DFT results

* calcium stannate (CaSnO3) (Imma): rigid-ion Morse (force field) energy relative to the R-3 phase -79.84 meV/atom